Relaxed structures from a DFT study of cyclo[C(CH3)CH(Si)CHCHCH] adsorbed on Sc/Si-terminated ScSi(010) (axes c < a < b)

They can include metastable forms and reference structures, such as a clean host or a free molecule. Learned potentials proposed many of the starting structures, and made any amorphous part.

A slab (C6H7Sc32Si33), relaxed in rev-vdW-DF2 with the first 32 atoms held:
78
Lattice="10.8048 0 0 -0.896 10.7675 0 0 0 25" pbc="T T F"
Sc 0.619 0.673 6
Sc 6.022 0.673 6
Sc 3.096 3.365 6
Sc 8.499 3.365 6
Sc 0.171 6.057 6
Sc 5.574 6.057 6
Sc 2.648 8.749 6
Sc 8.051 8.749 6
Si 3.321 0.673 6.562
Si 8.723 0.673 6.562
Si 0.395 3.365 6.562
Si 5.798 3.365 6.562
Si 2.873 6.057 6.562
Si 8.275 6.057 6.562
Si -0.053 8.749 6.562
Si 5.35 8.749 6.562
Si 4.559 2.019 8.182
Si 9.961 2.019 8.182
Si 1.634 4.711 8.182
Si 7.036 4.711 8.182
Si 4.111 7.403 8.182
Si 9.514 7.403 8.182
Si 1.186 10.095 8.182
Si 6.588 10.095 8.182
Sc 1.858 2.019 8.744
Sc 7.26 2.019 8.744
Sc 4.335 4.711 8.744
Sc 9.738 4.711 8.744
Sc 1.41 7.403 8.744
Sc 6.812 7.403 8.744
Sc 3.887 10.095 8.744
Sc 9.289 10.095 8.744
Sc 1.596 4.713 10.948
Sc 7.033 4.689 10.933
Sc 4.096 7.397 10.911
Sc 9.541 7.41 10.941
Sc 1.202 10.093 10.949
Sc 6.607 10.126 10.912
Sc 4.565 1.995 10.96
Sc 9.952 2.038 10.951
Si 4.285 4.67 11.446
Si 6.835 7.435 11.438
Si 1.862 2.021 11.501
Si 7.263 2.026 11.518
Si 1.415 7.398 11.542
Si 3.907 10.08 11.499
Si 9.305 10.103 11.496
Si 9.704 4.727 11.562
Si 5.59 5.998 12.847
Si 6.051 0.639 13.082
Si 3.081 3.389 13.124
Si 8.068 8.758 13.126
Si 0.642 0.684 13.179
Si 8.414 3.372 13.204
Si 0.16 6.069 13.216
Si 2.665 8.767 13.168
Sc 3.382 0.718 13.642
Sc 8.734 0.664 13.588
Sc 0.371 3.366 13.592
Sc 5.374 8.63 13.641
Sc -0.045 8.767 13.602
Sc 2.991 6.091 13.682
Sc 8.135 6.073 13.701
Sc 5.625 3.33 14.337
Si 5.605 6.226 15.103
H 4.35 0.543 15.801
C 4.801 1.534 15.961
H 6.966 0.955 16.064
C 6.201 1.718 16.202
C 4.138 2.713 16.399
H 3.066 2.89 16.38
H 8.554 3.142 16.706
C 6.401 3.001 16.752
C 5.117 3.619 16.854
H 7.722 4.663 17.11
C 7.695 3.571 17.244
H 4.925 4.604 17.266
H 7.828 3.359 18.318

A slab (C6H7Sc32Si33), relaxed in rev-vdW-DF2 with the first 32 atoms held:
78
Lattice="10.8048 0 0 -0.896 10.7675 0 0 0 25" pbc="T T F"
Sc 0.619 0.673 6
Sc 6.022 0.673 6
Sc 3.096 3.365 6
Sc 8.499 3.365 6
Sc 0.171 6.057 6
Sc 5.574 6.057 6
Sc 2.648 8.749 6
Sc 8.051 8.749 6
Si 3.321 0.673 6.562
Si 8.723 0.673 6.562
Si 0.395 3.365 6.562
Si 5.798 3.365 6.562
Si 2.873 6.057 6.562
Si 8.275 6.057 6.562
Si -0.053 8.749 6.562
Si 5.35 8.749 6.562
Si 4.559 2.019 8.182
Si 9.961 2.019 8.182
Si 1.634 4.711 8.182
Si 7.036 4.711 8.182
Si 4.111 7.403 8.182
Si 9.514 7.403 8.182
Si 1.186 10.095 8.182
Si 6.588 10.095 8.182
Sc 1.858 2.019 8.744
Sc 7.26 2.019 8.744
Sc 4.335 4.711 8.744
Sc 9.738 4.711 8.744
Sc 1.41 7.403 8.744
Sc 6.812 7.403 8.744
Sc 3.887 10.095 8.744
Sc 9.289 10.095 8.744
Sc 4.564 2.012 10.932
Sc 9.961 2.042 10.938
Sc 1.628 4.716 10.93
Sc 7.034 4.691 10.935
Sc 4.09 7.399 10.938
Sc 9.517 7.4 10.937
Sc 1.204 10.099 10.936
Sc 6.593 10.09 10.948
Si 1.858 2.017 11.487
Si 7.265 2.017 11.507
Si 4.338 4.71 11.486
Si 9.723 4.723 11.504
Si 1.396 7.415 11.504
Si 6.787 7.369 11.49
Si 3.889 10.089 11.506
Si 9.317 10.125 11.489
Si 8.081 8.72 12.976
Si 6.019 0.674 13.142
Si 3.101 3.36 13.149
Si 0.177 6.05 13.109
Si 0.64 0.68 13.156
Si 8.502 3.385 13.178
Si 5.57 6.035 13.153
Si 2.628 8.744 13.174
Sc 3.329 0.675 13.573
Sc 8.734 0.664 13.639
Sc 0.404 3.371 13.562
Sc 5.794 3.355 13.57
Sc 2.87 6.046 13.558
Sc 5.356 8.737 13.638
Sc 8.289 6.096 13.705
Sc -0.095 8.743 13.699
Si 7.533 9.222 15.196
H 0.931 7.148 15.981
H 9.866 5.184 16.128
C -0.134 7.305 16.148
C 9.668 6.253 16.226
H 6.321 6.491 16.398
C 10.059 8.512 16.4
H -0.262 9.485 16.505
C 8.451 6.81 16.557
C 8.613 8.283 16.616
H 7.271 5.013 16.744
C 7.196 6.094 16.94
H 8.188 8.764 17.511
H 6.997 6.226 18.018

A slab (C6H7Sc32Si33), relaxed in rev-vdW-DF2 with the first 32 atoms held:
78
Lattice="10.8048 0 0 -0.896 10.7675 0 0 0 25" pbc="T T F"
Sc 0.619 0.673 6
Sc 6.022 0.673 6
Sc 3.096 3.365 6
Sc 8.499 3.365 6
Sc 0.171 6.057 6
Sc 5.574 6.057 6
Sc 2.648 8.749 6
Sc 8.051 8.749 6
Si 3.321 0.673 6.562
Si 8.723 0.673 6.562
Si 0.395 3.365 6.562
Si 5.798 3.365 6.562
Si 2.873 6.057 6.562
Si 8.275 6.057 6.562
Si -0.053 8.749 6.562
Si 5.35 8.749 6.562
Si 4.559 2.019 8.182
Si 9.961 2.019 8.182
Si 1.634 4.711 8.182
Si 7.036 4.711 8.182
Si 4.111 7.403 8.182
Si 9.514 7.403 8.182
Si 1.186 10.095 8.182
Si 6.588 10.095 8.182
Sc 1.858 2.019 8.744
Sc 7.26 2.019 8.744
Sc 4.335 4.711 8.744
Sc 9.738 4.711 8.744
Sc 1.41 7.403 8.744
Sc 6.812 7.403 8.744
Sc 3.887 10.095 8.744
Sc 9.289 10.095 8.744
Sc 4.574 2.014 10.947
Sc 9.978 2.051 10.915
Sc 4.072 7.404 10.947
Sc 9.512 7.381 10.934
Sc 1.213 10.1 10.942
Sc 6.573 10.089 10.91
Sc 1.624 4.73 10.953
Sc 7.043 4.686 10.956
Si 6.764 7.362 11.441
Si 9.312 10.127 11.439
Si 1.872 2.026 11.496
Si 7.279 2.005 11.502
Si 4.339 4.711 11.496
Si 9.74 4.718 11.52
Si 3.891 10.088 11.542
Si 1.377 7.416 11.569
Si 8.066 8.689 12.846
Si 0.635 0.68 13.127
Si 8.523 3.338 13.09
Si 5.562 6.08 13.107
Si 6.036 0.69 13.167
Si 3.121 3.375 13.174
Si 0.086 6.061 13.212
Si 2.637 8.759 13.219
Sc 8.744 0.553 13.641
Sc 3.327 0.69 13.601
Sc 0.41 3.353 13.587
Sc 5.854 3.41 13.637
Sc 2.857 6.054 13.601
Sc -0.195 8.763 13.704
Sc 5.467 8.781 13.676
Sc 8.068 6.034 14.35
Si 8.071 8.913 15.104
H 6.557 3.311 15.898
H 9.212 3.555 16.028
C 7.088 4.269 16.008
H 4.419 5.102 16.025
C 8.503 4.359 16.207
H 4.79 6.806 16.427
C 6.498 5.484 16.473
C 8.788 5.636 16.721
C 5.04 5.758 16.662
C 7.553 6.332 16.874
H 9.774 6.03 16.957
H 7.43 7.326 17.292
H 4.743 5.576 17.709

A slab (C6H7Sc32Si33), relaxed in rev-vdW-DF2 with the first 32 atoms held:
78
Lattice="10.8048 0 0 -0.896 10.7675 0 0 0 25" pbc="T T F"
Sc 0.619 0.673 6
Sc 6.022 0.673 6
Sc 3.096 3.365 6
Sc 8.499 3.365 6
Sc 0.171 6.057 6
Sc 5.574 6.057 6
Sc 2.648 8.749 6
Sc 8.051 8.749 6
Si 3.321 0.673 6.562
Si 8.723 0.673 6.562
Si 0.395 3.365 6.562
Si 5.798 3.365 6.562
Si 2.873 6.057 6.562
Si 8.275 6.057 6.562
Si -0.053 8.749 6.562
Si 5.35 8.749 6.562
Si 4.559 2.019 8.182
Si 9.961 2.019 8.182
Si 1.634 4.711 8.182
Si 7.036 4.711 8.182
Si 4.111 7.403 8.182
Si 9.514 7.403 8.182
Si 1.186 10.095 8.182
Si 6.588 10.095 8.182
Sc 1.858 2.019 8.744
Sc 7.26 2.019 8.744
Sc 4.335 4.711 8.744
Sc 9.738 4.711 8.744
Sc 1.41 7.403 8.744
Sc 6.812 7.403 8.744
Sc 3.887 10.095 8.744
Sc 9.289 10.095 8.744
Sc 4.575 2.017 10.949
Sc 9.979 2.05 10.912
Sc 4.071 7.405 10.947
Sc 9.509 7.381 10.934
Sc 1.212 10.101 10.941
Sc 6.573 10.089 10.911
Sc 1.623 4.73 10.951
Sc 7.041 4.687 10.959
Si 6.761 7.362 11.445
Si 9.311 10.126 11.438
Si 1.872 2.027 11.496
Si 7.279 2.004 11.5
Si 4.337 4.713 11.5
Si 9.738 4.717 11.517
Si 3.891 10.09 11.542
Si 1.375 7.418 11.563
Si 8.065 8.689 12.846
Si 0.636 0.681 13.126
Si 8.527 3.331 13.082
Si 5.554 6.082 13.12
Si 6.037 0.692 13.168
Si 3.119 3.376 13.179
Si 0.084 6.063 13.204
Si 2.635 8.761 13.216
Sc 8.746 0.553 13.641
Sc 3.327 0.691 13.602
Sc 0.406 3.355 13.588
Sc 5.858 3.411 13.642
Sc 2.846 6.058 13.591
Sc -0.195 8.764 13.701
Sc 5.466 8.783 13.681
Sc 8.091 6.017 14.335
Si 8.08 8.916 15.103
H 6.827 3.213 15.793
C 7.263 4.21 15.954
H 9.434 3.658 16.077
C 8.659 4.412 16.206
C 6.582 5.382 16.383
H 5.507 5.545 16.355
H 0.184 5.873 16.718
C 8.839 5.698 16.755
C 7.546 6.301 16.843
H 10.132 7.376 17.138
H 7.337 7.286 17.25
C 10.121 6.283 17.259
H 10.254 6.059 18.331

A slab (C6H7Sc32Si33), relaxed in rev-vdW-DF2 with the first 32 atoms held:
78
Lattice="10.8048 0 0 -0.896 10.7675 0 0 0 25" pbc="T T F"
Sc 0.619 0.673 6
Sc 6.022 0.673 6
Sc 3.096 3.365 6
Sc 8.499 3.365 6
Sc 0.171 6.057 6
Sc 5.574 6.057 6
Sc 2.648 8.749 6
Sc 8.051 8.749 6
Si 3.321 0.673 6.562
Si 8.723 0.673 6.562
Si 0.395 3.365 6.562
Si 5.798 3.365 6.562
Si 2.873 6.057 6.562
Si 8.275 6.057 6.562
Si -0.053 8.749 6.562
Si 5.35 8.749 6.562
Si 4.559 2.019 8.182
Si 9.961 2.019 8.182
Si 1.634 4.711 8.182
Si 7.036 4.711 8.182
Si 4.111 7.403 8.182
Si 9.514 7.403 8.182
Si 1.186 10.095 8.182
Si 6.588 10.095 8.182
Sc 1.858 2.019 8.744
Sc 7.26 2.019 8.744
Sc 4.335 4.711 8.744
Sc 9.738 4.711 8.744
Sc 1.41 7.403 8.744
Sc 6.812 7.403 8.744
Sc 3.887 10.095 8.744
Sc 9.289 10.095 8.744
Sc 4.565 2.013 10.931
Sc 9.962 2.043 10.939
Sc 1.628 4.717 10.93
Sc 7.035 4.692 10.935
Sc 4.091 7.4 10.937
Sc 9.518 7.401 10.936
Sc 1.204 10.101 10.935
Sc 6.593 10.091 10.948
Si 1.859 2.018 11.487
Si 7.266 2.018 11.507
Si 4.339 4.71 11.485
Si 9.724 4.724 11.505
Si 1.397 7.417 11.504
Si 6.788 7.37 11.49
Si 3.89 10.09 11.506
Si 9.318 10.126 11.489
Si 8.083 8.722 12.975
Si 6.02 0.675 13.142
Si 3.102 3.361 13.149
Si 0.179 6.052 13.109
Si 0.641 0.682 13.156
Si 8.502 3.387 13.179
Si 5.571 6.036 13.153
Si 2.63 8.746 13.173
Sc 3.329 0.677 13.573
Sc 8.735 0.665 13.639
Sc 0.405 3.373 13.562
Sc 5.795 3.356 13.57
Sc 2.871 6.048 13.558
Sc 5.357 8.738 13.638
Sc 8.29 6.099 13.706
Sc -0.092 8.746 13.697
Si 7.533 9.22 15.196
H 0.962 7.221 15.983
H 9.941 5.215 16.122
C -0.107 7.353 16.149
C 9.718 6.278 16.222
H 6.365 6.443 16.379
C 10.058 8.545 16.404
C 8.487 6.807 16.548
H -0.286 9.529 16.508
C 8.617 8.284 16.613
H 7.346 4.984 16.717
C 7.247 6.061 16.921
H 8.18 8.75 17.511
H 7.039 6.18 17.999
